DFT results

r2SCAN+rVV10 gives Cs6AuCl5 (C2/m) an effective mass of electrons of 1.60 mₑ.